DFT results

tetragonal Li₂CsBr₃ in P-4m2 by SevenNet-0 (machine-learned potential) → K_0 16 GPa